r2SCAN run on O vacancy decorated with H and F near the interface of amorphous Al2O3 on amorphous InGaZnO4, a-InGaZnO4 side of interface 1, d = 2.4 Å (remark: one site in one model; a nearby site is lower; a lower state of another sort isn't counted; a lower structure may be missing; not checked against measurements) finished: defect passivation energy versus isolated H2 and F2 molecules, negative if exothermic, EF at mid-gap of amorphous InGaZnO4 = -5.80 eV, passivation reaction energy (negative if exothermic) from HF (Fermi level at mid-gap of amorphous InGaZnO4) = -2.98 eV